DFT results

Within DFT-r2SCAN, an atomically thin sheet of tellurium(I) iodide (under an in-plane biaxial strain of +1.5%) is found to have an E_vac − E_CBM of 4.56 eV.
Within MS2, an atomically thin sheet of GeCrTe3 is found to have an E_vac − E_CBM of 4.68 eV.